Sc6S [No. 162] was studied in MS2 (remark: doubtful: it includes the strain energy of another functional's geometry), where its formation energy equals -0.5 eV atom⁻¹.
Within DFT-LDA, CaLaPTe [No. 160] is found to have a volume of 28 Å³/atom.
ordered TiFeCoAl0.5Ga0.5 [No. 115] (lattice parameters set to Ti2Fe2Ir2AlGa values) was studied in DFT (PBEsol), where its mean density of states in a window of roughly ±0.2 eV centred on E_F equals 0.217 states/eV per atom, its modulus of rigidity (Hill average) equals 97.27 GPa, its Hill Young's modulus E_H equals 234.8 GPa, its elastic tensor component C11 equals 263.0 GPa, its elastic tensor component C12 equals 68.11 GPa and its elastic tensor component C13 equals 69.12 GPa.
Na3AsS4 [No. 121] was studied in GW (G0W0 from PBEsol), where its calculated minimum direct band gap equals 4.450 eV.
Within rSCAN, CuAuSn6 [R-3] is found to have a mean density of states in a window of roughly ±0.2 eV centred on E_F of 0.434 states/eV per atom.
Mg2Sc2Cu [No. 139] was studied in DFT (r2SCAN), where its volume equals 21 Å³/atom.
Within hybrid DFT (HSE06), Ca2Si3O8 [No. 12] (biaxially strained by -0.5% in the (001) plane) is found to have a calculated minimum direct band gap of 6.694 eV, a median of the energy distribution of optical transitions of 14.96 eV, an energy difference ΔE with respect to the unstrained lattice of 0.490 meV per atom and an average in-plane normal stress (+ tensile, − compressive) of -1.262 GPa.
V6Zn2N [No. 123] (lattice parameters set to Ni6Zn2N values) was studied in DFT (PBEsol), where its mean density of states in a window of roughly ±0.2 eV centred on E_F equals 0.740 states/eV per atom.
Within optB88-vdW, tetragonal CsO2 [I4/mmm] (+2.4% biaxial strain in the (001) plane) is found to have a lowest zone-centre optic mode frequency (negative when imaginary) of 119.5 cm^-1.
Na2MnSnSe4 [No. 82] (uniaxial ε_[001] = +2.4%, ε_⊥ = 0) was studied in PET-OMat-S (machine-learned potential) (remark: doubtful: it relaxed to a cell whose proportions differ from the given one's by over 8%), where its energy difference ΔE with respect to the unstrained lattice equals 1.120 meV per atom and its axial stress under uniaxial loading (tensile positive) equals 0.476 GPa.
Within DFT (r2SCAN), TiNbMn2 [No. 123] (lattice parameters set to HfNbMn2 values) (remark: doubtful) is found to have a magnetic moment of 0.7 μ_B/atom.
Within DFT (r2SCAN), Sc5In4Ge [No. 123] (biaxially strained by +3% in the (110) plane) is found to have a cell length a of 3.218 Å, a c lattice constant of 21.65 Å, a theoretical density of 5.613 g/cm3, a mean distance to the closest neighbouring atom of 3.060 Å, a min. Ge–1NN distance of 2.875 Å and a d_max from Ge to its first coordination shell of 3.218 Å.